W3MoS3Te5 (space group P1, triclinic), neutral v_Te (site 1 of 5), 24-atom cell, from the pure elements / LAK (remark: doubtful: it includes the strain energy of another functional's geometry) / defect formation energy 1.73 eV
InGaAl3P5 (space group Cm, monoclinic), neutral Ga_Al (site 1 of 3), 30-atom cell, from the pure elements / r2SCAN / defect formation energy 0.49 eV
RbPbAs (space group P63mc), neutral As vacancy, 24-atom cell, from the pure elements / PBEsol (remark: doubtful: the cell, or its vacuum, may be too small for this result) / defect formation energy 1.26 eV
Cd6SSeTe4 (space group Cm, monoclinic), neutral v_Cd (site 5 of 6), 24-atom cell, from the pure elements / HSE06 (remark: doubtful: it includes the strain energy of another functional's geometry) / defect formation energy 3.83 eV
Zr10In3Bi3 (space group P-62m, hexagonal), neutral Zr_Bi, 32-atom cell, from the pure elements / r2SCAN+SOC (remark: doubtful: it includes the strain energy of another functional's geometry) / defect formation energy 1.55 eV
Ba2Sc2O5 (space group Ima2), neutral O vacancy (6-fold site), 36-atom cell, from the pure elements / PBEsol / defect formation energy 6.43 eV
CaLaAsSe (space group R3m, rhombohedral), neutral v_Ca, 28-atom cell, from the pure elements / HSE06 (remark: doubtful: it includes the strain energy of another functional's geometry) / defect formation energy 5.71 eV
ScVCr2O6 (space group R3, rhombohedral), neutral Va_Sc, 40-atom cell, from the pure elements / r2SCAN+rVV10 (remark: doubtful: it includes the strain energy of another functional's geometry) / defect formation energy 6.20 eV
Co2NiAl3 (space group P3m1, trigonal), neutral Co_Ni, 54-atom cell, from the pure elements / r2SCAN (remark: doubtful: the cells may differ in a second way, such as a distortion that only some of them made, so their differences needn't come from the stated change) / defect formation energy 0.37 eV
AuCu4Sn (space group F-43m, cubic), neutral v_Au, 24-atom cell, from the pure elements / PET-OMat-S (machine-learned potential) / defect formation energy 0.90 eV
SrPtGa (space group P-6m2), neutral C interstitial, 24-atom cell, from the pure elements / LAK (remark: doubtful: it includes the strain energy of another functional's geometry) / defect formation energy 2.68 eV
PbSnS2 (space group C2/m, monoclinic), neutral v_Sn (site 1 of 3), 48-atom cell, from the pure elements / r2SCAN+SOC (remark: doubtful: it includes the strain energy of another functional's geometry) / defect formation energy 0.61 eV
HfVO4 (space group P2/c, monoclinic), neutral Va_O (4-fold site), 24-atom cell, from the pure elements / PBEsol / defect formation energy 4.83 eV
europium dicarbide (space group I4/mmm, tetragonal), neutral O_i, 24-atom cell, C-rich / r2SCAN / defect formation energy -1.99 eV
Ge3Si13 (space group C2), neutral Ge vacancy (site 2 of 2), 48-atom cell, Ge-rich / r2SCAN+rVV10 / defect formation energy 3.86 eV
Ba2Zn3Ga4Sn (space group P-4m2, tetragonal), neutral v_Ga (site 2 of 3), 30-atom cell, from the pure elements / PET-OMAD-S (machine-learned potential) / defect formation energy 1.06 eV